First-principles data

Formula & System & Theory & Remark & Energy of the final configuration relative to an isolated uncharged passivated centre and one HCl molecule in vacuum [eV] \\
\hline
Si dangling bond with two Ge back bonds and one O back bond near the interface between a HfO2/SiO2 stack and Si0.75Ge0.25(001) strained to the Si lattice constant & 0.4 Å into the Si0.75Ge0.25 from interface 4, the lower (001) face of Si0.75Ge0.25 against SiO2, total charge 0, reaction: among the atoms of Si-H + HCl, a step that breaks Si-H, O-H and Hf-Cl and forms Si-Cl and H-H & r2SCAN meta-GGA & one path at one site in one model; the products have a lower arrangement; not checked against measurements & -0.50 \\